Calculated properties

Task: estimate the r2SCAN meta-GGA result for Li2CdSnS4 [Pmn21].
Answer: electronic permittivity by r2SCAN 4.58

Task: estimate the r2SCAN meta-GGA result for NaTlRe₂O₈ [I-4].
Answer: electronic permittivity by r2SCAN 3.28

Q: What does r2SCAN meta-GGA give for Na₂CuAs [Cmcm]?
A: The electronic permittivity by r2SCAN is 9.31.

Q: What does r2SCAN meta-GGA give for PtSiS [Pca21]?
A: The electronic permittivity by r2SCAN is 13.57.

Q: What does r2SCAN meta-GGA give for SrBe₂(PO₄)₂ [P-3]?
A: The electronic permittivity by r2SCAN is 2.51.

Task: estimate the r2SCAN meta-GGA result for Rb2NiCl6 [P-3m1].
Answer: electronic permittivity by r2SCAN 4.34

Task: estimate the r2SCAN meta-GGA result for CaSn(BO₃)₂ [R-3c].
Answer: electronic permittivity by r2SCAN 3.07

Task: estimate the r2SCAN meta-GGA result for Na₄Cu₄Se₃S [P6₃/mmc].
Answer: electronic permittivity by r2SCAN 7.29

Q: What does r2SCAN meta-GGA give for LaHCl₂ [P6₃/mmc]?
A: The electronic permittivity by r2SCAN is 3.24.

Q: What does r2SCAN meta-GGA give for CdAl₃P₃Se [P3m1]?
A: The electronic permittivity by r2SCAN is 7.16.

Q: What does r2SCAN meta-GGA give for sodium disilicate (Na₂Si₂O₅) [Ccc2]?
A: The electronic permittivity by r2SCAN is 2.24.

Q: What does r2SCAN meta-GGA give for Os3As2P4 [Pnnm]?
A: The electronic permittivity by r2SCAN is 16.79.

Task: estimate the r2SCAN meta-GGA result for Ca₂AsCl [R-3m].
Answer: electronic permittivity by r2SCAN 5.27

Q: What does r2SCAN meta-GGA give for CaBeSiO₄ [I-4]?
A: The electronic permittivity by r2SCAN is 2.74.

Task: estimate the r2SCAN meta-GGA result for lithium cyanate (LiOCN) [R3m].
Answer: electronic permittivity by r2SCAN 2.45

Q: What does r2SCAN meta-GGA give for AgAuS [P2₁/m]?
A: The electronic permittivity by r2SCAN is 9.15.

Q: What does r2SCAN meta-GGA give for cubic lead magnesium tungstate?
A: The electronic permittivity by r2SCAN is 5.95.

Q: What does r2SCAN meta-GGA give for CaZnF₄ [I4₁/a]?
A: The electronic permittivity by r2SCAN is 2.27.

Q: What does r2SCAN meta-GGA give for LiLuSi₂O₆ [C2/c]?
A: The electronic permittivity by r2SCAN is 2.85.

Task: estimate the r2SCAN meta-GGA result for NaBiTi2O6 [R3].
Answer: electronic permittivity by r2SCAN 5.92

Q: What does r2SCAN meta-GGA give for thallium lead trichloride (TlPbCl₃) [Cmcm]?
A: The electronic permittivity by r2SCAN is 4.25.

Task: estimate the r2SCAN meta-GGA result for 1T-SnSe2 [P-3m1].
Answer: electronic permittivity by r2SCAN 9.21
When SnSe2 (P-3m1) is measured, the electronic permittivity is 10.7 (in the basal plane, infrared reflectivity).

Task: estimate the r2SCAN meta-GGA result for sodium carbide (Na₂C₂) [I4₁/acd].
Answer: electronic permittivity by r2SCAN 2.52

Task: estimate the r2SCAN meta-GGA result for KInAt₄ [I-42m].
Answer: electronic permittivity by r2SCAN 3.85

Task: estimate the r2SCAN meta-GGA result for Fr₃Bi₂Cl₉ [R3m].
Answer: electronic permittivity by r2SCAN 3.24

Task: estimate the r2SCAN meta-GGA result for Rb₂MgBr₄ [I4/mmm].
Answer: electronic permittivity by r2SCAN 2.78

Task: estimate the r2SCAN meta-GGA result for RhPS [P2₁3].
Answer: electronic permittivity by r2SCAN 15.60

Q: What does r2SCAN meta-GGA give for Cu2MgSnS4 [I-42m]?
A: The electronic permittivity by r2SCAN is 7.74.

Q: What does r2SCAN meta-GGA give for bismuth sulfobromide (BiSBr) [Pnma]?
A: The electronic permittivity by r2SCAN is 6.92.

Task: estimate the r2SCAN meta-GGA result for scheelite-type barium tungstate.
Answer: electronic permittivity by r2SCAN 3.23

Task: estimate the r2SCAN meta-GGA result for thallium hexafluorophosphate (TlPF₆) [R-3m].
Answer: electronic permittivity by r2SCAN 2.22

Task: estimate the r2SCAN meta-GGA result for double perovskite Ba2YBiO6 [Fm-3m].
Answer: electronic permittivity by r2SCAN 4.31